BiCu3Se4 in I-42m
functional: r2SCAN+rVV10
volume: 23.0 Å³ per atom

Na3CuI4 in Pmn21, #31
functional: hybrid DFT (HSE06)
theoretical band gap: 3.75 eV

ScTi2N in Cmmm, (021) surface
functional: DFT (r2SCAN)
work function: 3.19 eV

RbCuPdS5 in P21/m, #11
functional: r2SCAN+rVV10
density: 4.00 g/cm³
energy above competing phases: -25 meV/atom
cohesive energy: 3.65 eV/atom

CeSn3 in Pm-3m, #221
functional: DFT (r2SCAN)
formation energy: -0.54 eV per atom
measured: formation enthalpy -49.08 kcal/mol (AuCu3 type, 298 K, DTA)

Bi4SeS2 in R-3m, #166
functional: r2SCAN+D4
resistivity times mean free path: 124.3 10⁻¹⁶ Ω m²
resistivity times mean free path, along the best axis: 94.8 10⁻¹⁶ Ω m²
resistivity times mean free path, along the worst axis: 330.5 10⁻¹⁶ Ω m²
spin polarisation of the current, negative for the minority spin: 0.00 %

FeRh7 in P4332, #212
functional: DFT (r2SCAN)
largest atomic moment: 3.33 μB
magnetisation: 0.00 T
size of the spin polarisation at Fermi level: 0.00 %
lead of parallel spins over the best other order: -56 meV per magnetic atom

TiVC2 in R-3m, #166
functional: DFT-LDA
formation energy: -0.75 eV per atom

NaV6Se8 in R-3, #148
functional: r2SCAN+rVV10
surface energy of the lowest termination of the easiest face: 0.50 J/m²

Ti2VO4 in Fdd2, (010) surface
functional: DFT (r2SCAN)
work function: 3.59 eV

Hf6CO2 in P-31m, (11-21) surface, slab: large
functional: RPBE
adsorption energy of H by RPBE: -1.06 eV

cubic potassium aluminate
functional: hybrid DFT (HSE06)
theoretical band gap: 4.59 eV

ThTaGe2 in Pnma, #62, (011) surface
functional: r2SCAN+rVV10
work function: 3.26 eV

Pd6Ag3Te in P21/m
functional: DFT (r2SCAN)
formation energy: -0.15 eV per atom

ordered Mg0.25Zn0.75Se in I-42m, #121
functional: r2SCAN+rVV10
formation energy: -0.97 eV per atom

CuPS in Pnma, #62
functional: hybrid DFT (HSE06)
net magnetic moment: 0.00 μB per atom

Mg4NiO4(OH)2 in P-3, #147, (0001) surface
functional: r2SCAN+U+rVV10
surface energy: 0.26 J/m²

KCu4As2 in R-3m
functional: r2SCAN, with faces that a learned potential relaxed and DFT didn't
formation energy of a 5 nm particle, from slabs that a learned potential relaxed and DFT didn't: -0.108 eV per atom

ZnMo2Re2S8 in Imm2, #44
functional: G0W0 with the Wannier-Mott model (from r2SCAN)
remark: estimated for the indirect exciton, with the direct one at 1.82 eV, and with the binding by the Wannier-Mott model
theoretical optical gap by G0W0 and the Bethe-Salpeter equation: 1.74 eV

Zr30Nb6C30F in Cm, #8, nonmagnetic calculation
functional: DFT (r2SCAN)
theoretical band gap: 0.00 eV

Dy5Tl3 in I4/mcm
functional: DFT (r2SCAN)
density: 10.33 g/cm³
energy above competing phases: 30 meV/atom
states at Fermi level: 0.54 per eV per atom

InAl7Si16O40(O2)4 in P1, #1
functional: r2SCAN+rVV10
shear modulus: 37 GPa
Young's modulus: 93 GPa

perovskite thulium orthochromite
functional: r2SCAN+U+rVV10
electrons' least distance to the next band, among the states near their edge: 0.00 eV
electron mass in the lightest direction: 1.26 mₑ
electron mass in the heaviest direction: 1.63 mₑ
distance from the electrons' edge to the other spin's: 0.00 eV
electrons' distance to the next band at their edge: 0.04 eV
holes' least distance to the next band, among the states near their edge: 0.00 eV

BiWO2 in P2/c, #13
functional: DFT (r2SCAN)
volume: 16.0 Å³ per atom

Ni4Ir2In2C in P4/mmm, #123
functional: DFT (r2SCAN)
density: 12.36 g/cm³
cohesive energy: 5.09 eV/atom
states at Fermi level: 0.36 per eV per atom

Sr3Pd4P4 in Pmmm, #47
functional: DFT (r2SCAN)
volume: 19.8 Å³ per atom

Zr3Tc2Tl in P-3m1, #164
functional: DFT (r2SCAN)
formation energy: -0.29 eV per atom

La2IrGe2 in C2/m
functional: DFT (r2SCAN)
shear modulus: 31 GPa
Young's modulus: 83 GPa

AuBi2 in Pa-3, #205
functional: DFT (r2SCAN)
bulk modulus: 70 GPa

LaCeN2 in R-3m, #166
functional: DFT (r2SCAN)
remark: the magnetic order is undecided
net magnetic moment: 0.00 μB per atom

Na3GeTaSi3O12 in Ia-3, #206
functional: hybrid DFT (HSE06)
theoretical least direct gap: 5.36 eV
density: 4.68 g/cm³
energy above competing phases: 40 meV/atom

ordered ZnTe0.5S0.5 in Cm, #8, (40-1) surface
functional: r2SCAN+rVV10
remark: may be polar
surface energy: 0.58 J/m²